DFT results

Task: estimate the LDA result for ZrO2:Ce (Pca2₁, Ce on 12.5% of cation sites) ((001) film at +2% biaxial strain, one quasi-random Zr28Ce4O64 cell, uniform polarization reversal with oxygen crossing the cation planes, through Pbcm) (remark: not checked against measurements).
Answer: switching barrier 128.8 meV per formula unit, energy of the reversed state relative to the start, with the dopants left in place -0.3 meV per formula unit and spontaneous polarization (half the charge switched along c) 71.7 μC/cm²

Task: estimate the HSE06 ΔSCF on r2SCAN+rVV10 geometries result for a surface Zr atom (bonded to 6 O, and to F of the adsorbate; 1.4 Å below the adsorbate-free surface's top heavy atom; one of 2 alike) beside intact adsorbed SiF4 on bare, unpassivated (-111) surface of the monoclinic polymorph of ZrO2 (coverage 0.75 per nm²) (remark: its lab check passed, but had no case like this; its calibration, in a metal, may not carry over; at best metastable, as a reacted form is lower; less sure for a transition metal in a compound).
Answer: core-level Zr 3d5/2 binding energy (from the vacuum level of the adsorbate-free surface, calibrated to one measured line) 186.96 eV

Q: What does HSE06 on r2SCAN geometries give for an O atom (bonded to 3 In at 2.05 to 2.18 Å) in amorphous In-Ga oxide (In:Ga = 2:1) (defect-free, quenched sample 6) (remark: such values missed their lab check; a learned potential made the glass)?
A: The quadrupole coupling C_Q of ¹⁷O is 5.54 MHz.

Q: What does HSE06 on r2SCAN geometries give for a Ga atom (neighbours O at 1.81, 1.87 and 1.87 Å; H at 1.59 Å; nearest metal Zn at 2.93 Å; 1.59 Å from the defect) at an O vacancy holding one H (charge -1; as H on metal; the missing O was bonded to 2 Ga and 1 Zn; nearest metals Ga at 1.8 Å, Ga at 1.8 Å, Zn at 2.4 Å, Zn at 3.0 Å and Zn at 3.3 Å) in amorphous gallium zinc oxide with an atomic Ga:Zn ratio of 1:1 (remark: such values missed their lab check; a learned potential made the glass; metals trap two of the electrons)?
A: The quadrupole coupling C_Q of ⁷¹Ga is -16.6 MHz and the field-gradient asymmetry η is 0.36.

Task: estimate the RPBE on rescaled rev-vdW-DF2 geometries result for a layer of atomic H on the Si-terminated hexagonal MoSi2(10-11) surface (9.8 H atoms/nm²) (remark: the same calculation in rev-vdW-DF2 missed its lab check on pure metals).
Answer: mean adsorption energy per H atom (H taken from gaseous ½ H2, negative if exothermic) -0.16 eV

Q: What does LAK on r2SCAN geometries give for 4H-SiC (P63mc) with Te on 0.781% of the C sites (3.8×10²⁰ cm⁻³) (periodic array of neutral dopants, site beside 4 Si (hexagonal), at the undoped r2SCAN lattice, site symmetry m, no spin-orbit coupling) (remark: not checked against measurements; another form is close in energy, and other methods may prefer it)?
A: The shift on doping of the lowest level into which the conduction band edge splits is -1.010 eV, the spectral weight of the lowest level into which the conduction band edge splits is 7 %, the shift on doping of the second-lowest level into which the conduction band edge splits is -0.098 eV, the spectral weight of the second-lowest level into which the conduction band edge splits is 18 %, the shift on doping of the third-lowest level into which the conduction band edge splits is -0.018 eV and the spectral weight of the third-lowest level into which the conduction band edge splits is 62 %.

Task: estimate the optB86b-vdW on r2SCAN geometries result for vacancy-mediated migration of Pt in hexagonal Ta2AlC (space group P63/mmc) (on Al's site, paired with a vacancy of Al) (remark: not checked against measurements).
Answer: solute-vacancy binding energy (positive if they attract) -0.14 eV

Task: estimate the r2SCAN result for an O atom (bonded to 1 In and 3 Zn; 3.86 Å from the defect) at interstitial H (charge -1; as a hydroxyl; nearest metals Zn at 2.5 Å, Zn at 2.7 Å, In at 2.8 Å, In at 2.8 Å and In at 2.9 Å) in amorphous indium zinc oxide with an atomic In:Zn ratio of 5:1 (remark: not checked against measurements; a learned potential made the glass; it may ionize in a larger cell; metals trap two of the electrons, and in HSE06 such forms are almost never as stable as charge +1; without the cell's charged background, about 0.2 eV higher per unit of positive charge; with the core hole its sign may differ).
Answer: initial-state O 1s binding-energy shift (relative to its element's mean in the defect-free film) -0.07 eV and initial-state O 1s binding-energy shift (relative to the same atom without the defect) 0.06 eV

Task: estimate the HSE06 result for Fe_B in c-boron nitride (charge 0, spin 5/2, about Td symmetry, nucleus: B with 4 N at 1.56 Å, 3.61 Å from the atom with the most spin, mean of 6 alike).
Answer: quadrupole coupling eQVzz/h of ¹¹B -0.04 MHz and net spin on the atom (in its Voronoi cell) 0.000 electrons

Task: estimate the HSE06 result for Mg on Hf's site next to a vacancy of O in HfO2 (space group Pca21) (charge -1, spin 1/2, on the O site with 3 Hf at a mean 2.10 Å, about C1 symmetry, nucleus: Mg with 6 O at 2.10 to 2.47 Å, part of the defect, 3.95 Å from the atom with the most spin) (remark: the electron may be partly the host's own; the isotropic part lacks core polarization).
Answer: isotropic ²⁵Mg hyperfine coupling a -13.1 MHz and axial ²⁵Mg hyperfine coupling b (A∥ = a + 2b) -0.91 MHz

Task: estimate the rev-vdW-DF2 result for a bilayer of α-In2Se3-type Al2Se3 (fourfold side up) on α-In2Se3-type Al2Se3 (fourfold side down) in AbBcA BcAaB stacking (sites lettered from the bottom, anions in capitals) (remark: not checked against measurements).
Answer: calculated band gap 1.6 eV

Task: estimate the rev-vdW-DF2 result for an ordered monolayer of the phosphonic acid C12H11O3P (R-PO(OH)2 → RPO3H* + H*, R = biphenyl-4-yl, H* on a surface anion) on bare rutile TiO2(110) (remark: not checked against measurements; sensitive to the slab's thickness; a small difference, which magnifies errors; at one density or more, protons moved, so the layer isn't quite the equation's product).
Answer: reaction energy per added molecule (on going from 2.61 to 3.49 per nm², negative if favourable) -2.5 eV

Q: What does HSE06 on r2SCAN geometries give for an In atom (with a share of the trapped electrons; neighbours O at 2.11, 2.16, 2.20 and 2.21 Å; nearest metal In at 2.71 Å; 2.74 Å from the defect) at interstitial H (charge -1; as a hydroxyl; nearest metals Zn at 2.4 Å, Zn at 2.7 Å, In at 2.7 Å, In at 2.9 Å and In at 2.9 Å) in amorphous indium gallium zinc oxide with an atomic ratio of In:Ga:Zn = 3:1:1 (remark: such values missed their lab check, which had only other elements; a learned potential made the glass; metals trap two of the electrons, and in HSE06 such forms are almost never as stable as charge +1; includes a lasting rearrangement of the glass)?
A: The quadrupole coupling C_Q of ¹¹⁵In is 395 MHz and the field-gradient asymmetry η is 0.63.

Q: What does RPBE on r2SCAN geometries give for Pd_Al in trigonal Ni2Al3 (space group P-3m1) (the lowest of the inequivalent sites) (remark: not checked against measurements)?
A: The solution energy (against bulk Pd and bulk Al) is 0.78 eV.

Q: What does LAK + defect scattering theory give for the reconfigured defect derived from C substituting for Pt in tetragonal diplatinum silicide (Pt2Si) (space group I4/mmm) (remark: not checked against measurements; a host atom left its site as it relaxed)?
A: The residual resistivity in the dilute limit (averaged over directions) is 20.6 μΩ cm per at.%.

Task: estimate the RPBE result for perfect face-centred cubic Cu (pulled normal to (771) at 0 K with the lateral lattice held and no shear, in its smallest cell, which allows no slip, tension positive).
Answer: normal stress (at 33.75% strain) 16.6 GPa, normal stress (at 34.5% strain) 16.6 GPa, normal stress (at 36% strain) 16.6 GPa, normal stress (at 39% strain) 16.5 GPa and normal stress (at 42% strain) 16.3 GPa

Q: What does PBEsol give for the band of the Hf-O stretch of OH bonded to Ge and Hf (mixed with the antisymmetric Hf-Cl stretch of Cl bonded to Hf; one mode per cell) at the reacting site after the step O-H* + HfCl4 → O-HfCl3* + HCl on fully passivated Ge(100)-2×1 with one OH on each dimer atom along one side of the row and one H on each along the other (1.3 nm² cell) (remark: not checked against measurements; the product may have lower forms; rough, from few k-points)?
A: The infrared intensity (per cell, summed over both in-plane directions) is 110 km/mol.

Q: What does TASK give for the N-decorated V_O near the interface between the (001) face of monoclinic HfO2 and amorphous SiO2 (0.7 Å into the monoclinic HfO2 from interface 1) (remark: one site in one model; shallow levels aren't counted; includes a wider rearrangement of the stack; a more oxidized form may be more stable)?
A: The stable charge with the Fermi level at the CBM of monoclinic HfO2 is -1 e.

Q: What does r2SCAN give for heavily iodine-doped SnO2 (P42/mnm) with 1.04% oxygen-site substitution (5.7×10²⁰ cm⁻³) (periodic array of neutral dopants, at the undoped r2SCAN lattice, site symmetry m, no spin-orbit coupling) (remark: the same calculation in HSE06 missed its lab check; another form is close in energy, and other methods may prefer it)?
A: The Fermi level above the valence band edge is 2.726 eV, the rise of the absorption edge is 1.067 eV, the optical effective mass of the electrons is 0.350 m_e and the unscreened plasma energy is 1.50 eV.

Task: estimate the r2SCAN result for an O atom (bonded to 3 Ga; 2.63 Å from the defect) at interstitial H (charge -1; as H on metal; nearest metals Ga at 1.5 Å, Ga at 2.4 Å, Ga at 2.6 Å, Ga at 3.0 Å and Ga at 3.1 Å) in amorphous gallium zinc oxide with an atomic Ga:Zn ratio of 5:1 (remark: such values missed their lab check; a learned potential made the glass; usually not the lowest form at this charge).
Answer: quadrupole coupling C_Q of ¹⁷O 5.86 MHz and field-gradient asymmetry η 0.18

Q: What does r2SCAN give for the (Zn_Al + V_Al) complex in aluminum nitride (AlN) (net spin 3 μB at charge -1 and 2 μB at charge -2) (remark: the spin is unsure; the pair isn't bound at some charges; such energies were too low in their lab check)?
A: The vertical emission energy if radiative (electron capture at charge -1) is 2.58 eV, the vertical photoionization energy (electron release from charge -2) is 3.61 eV, the vertical emission energy if radiative (hole capture at charge -2) is 1.30 eV and the vertical photoionization energy (hole release from charge -1) is 2.33 eV.

Task: estimate the LDA on r2SCAN+rVV10 geometries result for a vacuum-separated Hf0.5Zr0.5O2 (001) slab containing 6 cation planes and constructed from the antipolar orthorhombic structure (space group Pbca) (indexed on a 10.0 × 5.2 × 5.1 Å cell, Hf and Zr in alternate planes, bare, doped with 2 Gd for Hf and 1 O vacancy per 53 Å² cell, dopants in the outermost cation layer) (remark: the same calculation in r2SCAN+rVV10 missed its lab check; includes a lasting rearrangement of the host; the doped film is only metastable with the dopants in the middle; includes a rearrangement of a face with the dopants in the middle).
Answer: segregation energy from the film's middle (negative if favorable) -0.713 eV per Gd

Task: estimate the detailed balance with unit sticking on r2SCAN+rVV10//rev-vdW-DF2 result for Al(Me-amd)(N(CH3)2)2 on the mixed Al/Co termination of CoAl(110) (Me-amd: N,N'-dimethylacetamidinate) (remark: the same calculation in rev-vdW-DF2 missed its lab check on binding energies; the slab's lower magnetic state isn't used).
Answer: log10 of the desorption rate constant in s⁻¹ (300 °C) 0.9

Q: What does RPBE//rev-vdW-DF2 give for the reaction Ru(dmpd)2* + O* → Ru(CH3C(CH2)CC(CH2)CH3)(dmpd)* + OH* on Ru(10-11) (dmpd: 2,4-dimethylpentadienyl)?
A: The activation barrier from the separately adsorbed reactants is 1.04 eV.

Q: What does r2SCAN with HSE06 band edges give for Co_i in orthorhombic silicon carbodiimide nitride (Si2CN4) (space group Aea2) (in the growth that favours it most, with chemical potentials relative to the elements of 0 eV for Co) (remark: a lower state may be missing; not checked against measurements)?
A: The formation energy with Fermi level at valence band top (charge +1) is -0.44 eV, the formation energy with Fermi level at valence band top (charge 0) is 2.64 eV, the formation energy with Fermi level at valence band top (charge -1) is 6.55 eV, the formation energy with Fermi level at valence band top (charge -2) is 10.59 eV and the formation energy with Fermi level in mid gap is 2.44 eV.

Task: estimate the r2SCAN result for Cl on Te's site next to a vacancy of Cd in zinc-blende CdTe (space group F-43m) (in its lowest form at each charge) (remark: not checked against measurements).
Answer: transition level above valence band (+1/-1) 0.01 eV, pressure coefficient of the transition level's height above the valence band (+1/-1) -73 meV/GPa and pressure coefficient of the transition level's depth below the conduction band (+1/-1) 153 meV/GPa

Task: estimate the transition-state theory on r2SCAN+rVV10 result for an isolated W adatom on two pseudomorphic Ag layers grown on W(110) (remark: not checked against measurements; a lower site may have been missed; the adatom is metastable, as it's lower once it enters or rearranges the surface; a lower route may have been missed; the added element's arrangement is assumed; the prefactor is assumed, and may be tenfold off).
Answer: rate per path of exchange with a surface atom (25 °C) 0.69 s⁻¹, rate per path of exchange with a surface atom (100 °C) 220 s⁻¹, rate per path of exchange with a surface atom (250 °C) 150000 s⁻¹ and rate per path of exchange with a surface atom (400 °C) 5.9e+06 s⁻¹

Task: estimate the optB86b-vdW on r2SCAN geometries result for Ir migration by the vacancy mechanism in ZrC (space group Fm-3m) (on C's site, paired with a vacancy of C) (remark: not checked against measurements).
Answer: solute-vacancy binding energy (positive if they attract) 0.39 eV

Q: What does r2SCAN ΔSCF on r2SCAN+rVV10 geometries give for a surface O atom (bonded to Si, and to Y of the adsorbate; 0.3 Å below the adsorbate-free surface's top heavy atom) beside the adsorbed product of the step O-Y(C5H5)2* + O3 → O-Y(C5H5)(C5H5O3)* (earlier: YCp3 binds at O-H and loses Cp as CpH) on hydroxylated α-cristobalite SiO2(101) (single silanols, 4.9 OH/nm²) (coverage 0.61 per nm²) (remark: its lab check passed, but had no case like this; the product may have lower forms)?
A: The core-level O 1s binding energy (from the vacuum level of the adsorbate-free surface, calibrated to one measured line) is 536.10 eV, the core-level O 1s binding-energy shift (relative to the substrate's own line) is -1.87 eV, the initial-state part of the O 1s shift (relative to the substrate's own line) is -1.17 eV and the final-state (screening) part of the O 1s shift (relative to the substrate's own line) is -0.70 eV.

Q: What does PBEsol give for a single germanium atom on the (110) face of tantalum (remark: the same calculation in r2SCAN+rVV10 missed its lab check on barriers)?
A: The hopping diffusion barrier in the easiest direction is 0.606 eV.

Q: What does HSE06 on r2SCAN geometries give for a Zn atom (bonded to 4 O; 3.98 Å from the defect) at an O vacancy holding one H (charge +1; as H on metal; the missing O was bonded to 1 In and 3 Zn; nearest metals Zn at 1.9 Å, Zn at 1.9 Å, In at 2.4 Å, Zn at 2.8 Å and In at 3.0 Å) in amorphous indium zinc oxide with an atomic In:Zn ratio of 1:2 (remark: such values missed their lab check; a learned potential made the glass; includes a lasting rearrangement of the glass)?
A: The quadrupole coupling C_Q of ⁶⁷Zn is 38.1 MHz.

Task: estimate the RPBE on rescaled rev-vdW-DF2 geometries result for C in-diffusion at Ni/Si-terminated NiSi(010) (axes b < a < c, 1.7 C atoms/nm², from its most stable site on the surface to that up to 2.15 Å deep) (remark: not checked against measurements; the saddle leads to a state with a displaced host atom).
Answer: overall barrier (without zero-point energy) 1.38 eV